Q: What does DFT-HSE06 give for an O vacancy with added H and F near the interface of SiO2 on Si0.75Ge0.25(001) strained to Si (0.3 Å into the Si0.75Ge0.25 from interface 1) (remark: one site in one model; shallow levels aren't counted)?
A: The q (E_VBM ≤ EF ≤ E_CBM, Si₀.₇₅Ge₀.₂₅) is 0.00 e.